Calculated properties

Crystal  Symmetry  System  Theory  Remark  Result
dibarium titanate  I4/mmm  -  LDA  -  calculated min. direct gap 1.889 eV
AlGa₃PAs₃  R3m  -1% isotropic strain within the (0001) plane  PET-MAD-S 1.6+D3(BJ) (machine-learned potential)  -  energy relative to the unstrained structure 2.302 meV/atom; direction-averaged in-plane stress σip (positive for tension) -1.695 GPa
WC-type tungsten mononitride  -  -  CHGNet 0.3.0 (machine-learned potential)  without LO-TO splitting  highest optical phonon frequency at Γ 293 cm-1
Pb5SnS4Se2  C2/m  -  SevenNet-l3i5 (machine-learned potential)  -  V/N 28 A^3/atom